Within r2SCAN+rVV10, ordered CuIn₀.₅Ga₀.₅O₂ (P-3m1) is found to have a net magnetic moment μ of 0.00 Bohr magnetons per atom.

Within r2SCAN, cubic scandium dodecaboride is found to have a net magnetic moment μ of 0.00 Bohr magnetons per atom.